Simulation summary

| Formula | Space group | Functional | Result |
|---|---|---|---|
| vulcanite copper monotelluride | Pmmn | r²SCAN+rVV10 | ⟨q_Bader⟩(Cu) 0.16 e; ⟨q_Bader⟩(Te) -0.16 e |
| WIr | P4/mmm | r²SCAN | ⟨q_Bader⟩(W) 0.91 e; ⟨q_Bader⟩(Ir) -0.91 e |